DFT results

| compound | case | method | remark | integrated IR absorption intensity per cell, polarised along the surface normal [km/mol] |
|---|---|---|---|---|
| (101)-oriented alpha-cristobalite SiO2 with 4.9 Q3 Si-OH surface sites per nm² | band of the Si-O stretch of O bonded to Si and Zr (one mode per cell) at the reacting site before the step Zr-O-H* + Hf(NMe2)4 → Zr-O-Hf(NMe2)3* + HNMe2 (earlier: ZrCl4 binds at O-H and loses Cl as HCl, then H2O replaces the grafted group's Cl with OH, releasing HCl (three times)), computational cell 1.6 nm² in area | r2SCAN+rVV10 | not checked against measurements | 400 |
| pristine Mo(110) | band of the C-N stretch of NH bonded to C and two Mo (mixed with the bend of CH bonded to two C and two Mo; one mode per cell) at the reacting site after the step aniline → NHPh* + H* (aniline dissociates at a bond to H), computational cell 1.1 nm² in area | rev-vdW-DF2 | not checked against measurements; the product may have lower forms | 0.2 |